Crystal & Symmetry & System & Theory & Remark & Result \\
\hline
IrCoGe4 & P4/mmm & (101) surface, 13.3 Å film & HSE06 & - & work function 4.79 eV \\
Y4PdCu2Zn & - & (11-20)-cut slab, about 7 Å thick ({110} on the underlying cubic axes) & r²SCAN & - & work function 3.33 eV \\
Sn3SiO8 & P-4m2 & - & PBEsol & - & E_f -1.63 eV atom⁻¹ \\
In3Ga3STe5 & - & isolated sheet & sX-LDA & doubtful & ionisation energy 5.74 eV \\
Fe5Ga & C2/m & Zn_Ga center, 1 in 4 & r²SCAN & - & unit-cell parameter a 3.992 Å; b-axis lattice constant 11.94 Å; unit-cell edge length c 3.035 Å; average of the 14 shortest interatomic distances from the doping site 2.673 Å; volume change per atom -0.387 % \\
Ti2Pd2Au2InAl & P-4m2 & neutral Al-on-Pd antisite, 32-atom cell, from the pure elements & PBEsol & - & E_f 1.20 eV \\
(100) Tl2HgSiSe4 surface & I-42m & 11.9 Å film & SG4 & - & γ_surf 0.14 J/m^2 \\
TaIrSi & Pnma & Pb substituting for Ir, 1 in 8 & r2SCAN+SOC & - & D(E) averaged from about 0.4 eV below to about 0.4 eV above EF 0.403 states/eV per atom \\
In2HfO5 & - & (001)-cut slab, about 11 Å thick (on the ordered crystal's own axes), with V for the outermost In & PBEsol & - & magnetic moment 0.25 Bohr magnetons per atom \\
Ba3Fe2SnO9 & P-3m1 & - & LDA & doubtful: it includes the strain energy of another functional's geometry & E_f -2.37 eV atom⁻¹ \\
(11-20) Nb4B2SnAs surface & P-6m2 & 6.6 Å film & PBEsol & - & γ_surf 2.75 J/m^2 \\
Mg2LaPrPt2In6 & Pmm2 & - & PBEsol & - & E_f -0.61 eV atom⁻¹ \\